Calculated properties

RPBE run on chlorine at the Σ3 (110) twist boundary in body-centered cubic molybdenum, one segregated atom for every 0.84 nm² of boundary (remark: the same calculation in r2SCAN missed its lab check) finished: E_seg,min (from a bulk Mo substitutional site, negative if bound) = -0.53 eV